{"compound": "rhombohedral Cu3TaTeS3", "space_group": "R3m", "system": "Ni on the Cu site", "method": "the study of a defect (r2SCAN, against HSE06's band edges)", "defect formation energy at mid-gap under the most favorable growth conditions [eV]": 0.60}